[PBEsol] Sn₃As₂Se₆ [P-3]: density of states N(E) averaged over approximately E_F ± 0.4 eV = 0.251 states/eV per atom
[HSE06] SnPt₂Ca₂ [C2/m], Sn-site In, 1 in 6: density of states N(E) averaged over approximately E_F ± 0.4 eV = 0.354 states/eV per atom
[PBEsol] Mo₂P₃As [Cm]: density of states N(E) averaged over approximately E_F ± 0.4 eV = 0.189 states/eV per atom
[WC] Sn₂Ge₃ [Cm]: density of states N(E) averaged over approximately E_F ± 0.4 eV = 0.090 states/eV per atom
[r2SCAN+SOC] Zn₃BaP₃ [Pm-3n], Zn-site Cd, 1 in 12: density of states N(E) averaged over approximately E_F ± 0.4 eV = 0.180 states/eV per atom
[PBEsol] AlGa₃Pd₄La₂ [C222]: density of states N(E) averaged over approximately E_F ± 0.4 eV = 0.661 states/eV per atom
[BEEF-vdW] Ni₄Zr₃Si₄ [Immm]: density of states N(E) averaged over approximately E_F ± 0.4 eV = 0.422 states/eV per atom
[mTASK] Pd₄GeSe₈ [R-3m]: density of states N(E) averaged over approximately E_F ± 0.4 eV = 0.448 states/eV per atom
[r²SCAN] IrMn₈Nb₃ [P3m1]: density of states N(E) averaged over approximately E_F ± 0.4 eV = 1.168 states/eV per atom
[r2SCAN+SOC] trigonal BaSi2 [P-3m1]: density of states N(E) averaged over approximately E_F ± 0.4 eV = 0.284 states/eV per atom
[HSE12] 4Hc-TaSe2 [P63mc], Na substituting for Ta (site 1 of 2), 1 in 12 (remark: doubtful: a label or description may not fit the structure that was computed): density of states N(E) averaged over approximately E_F ± 0.4 eV = 0.447 states/eV per atom
[r²SCAN] Pb₆Se₅ [C2/m]: density of states N(E) averaged over approximately E_F ± 0.4 eV = 0.167 states/eV per atom